Calculated properties

ZrSnO3 (P4mm, no. 99) by SevenNet-l3i5 (machine-learned potential) => mean atomic volume 15 A^3/atom